DFT-r2SCAN gives CsNaCl2 [R-3m] a directionally averaged hole effective mass (harmonic mean) of 1.355 m₀.